Computed values

| Formula | Symmetry | Theory | Theoretical band-gap energy [eV] | measured |
|---|---|---|---|---|
| KGa2F7 | I4/mmm | r2SCAN | 3.69 | - |
| CsVCl6 | F-43m | HSE06 | 2.05 | - |
| FeBeSi | I4mm | r2SCAN | 0.62 | - |
| RaAlSiH | P63mc | r²SCANh | 0.99 | - |
| Ag2BiTaO6 | R-3 | HSE06 | 1.51 | - |
| Mo3TeSe4S | P3m1 | r²SCAN+rVV10 | 0.00 | - |
| EuNiSi3 | I4mm | r2SCAN | 0.00 | - |
| CsSnBi | Imm2 | HSE06 | 0.94 | - |
| LiSi2BO6 | P1 | DD-r²SCANH | 10.12 | - |
| AlSb2Te2Br5 | P-1 | r²SCAN+D4 | 1.69 | - |
| W2CoB2 | P4/mbm | r2SCAN | 0.00 | - |
| Ba4InNbO8 | P4/nmm | HSE06 | 4.16 | - |
| Ra2ScPaO6 | Fm-3m | PBE | 3.34 | - |
| FrCuNpTe3 | Cmmm | HSE06 | 1.03 | - |
| CeRh2In | I4/mmm | PBE | 0.00 | - |
| Li2Mg4GeAs2 | Imm2 | HSE06 | 1.15 | - |
| LuBiSe3 | C2/m | vdW-DF3-opt2 | 1.10 | - |
| Ti3NbHg2C2 | P3m1 | r2SCAN | 0.00 | - |
| SrPbAu4S4 | C2 | HSE06 | 2.38 | - |
| KNaAu2O4 | Amm2 | HSE06 | 2.55 | - |
| SrCo(BO3)2 | R-3 | r²SCAN+U | 1.62 | - |
| ZnIn2S4 | I-4 | r²SCANh | 2.70 | ZnIn2S4 (phase not stated): band gap 2.2 eV |
| orthorhombic beryllium silicon nitride | - | an optimally tuned hybrid | 7.36 | - |
| RbTlSe2 | I4/mcm | DD-r²SCANH with spin-orbit coupling | 2.07 | - |
| Rb2LiLu(BO3)2 | P-3m1 | HSE06 | 5.78 | - |
| Y2ZrGe2 | P4/mbm | r2SCAN | 0.00 | - |
| MnCO3 | R3 | HSE06 | 5.36 | - |
| YScSi2O7 | C2 | HSE06 | 6.68 | - |
| RbBe2PS | P3m1 | r2SCAN | 1.62 | - |
| LiNiF4 | P2 | r²SCAN+U | 0.76 | - |
| CeSc2Si2H | I4/mmm | r2SCAN | 0.00 | - |
| Fe2S3 | Cc | r2SCAN | 0.94 | - |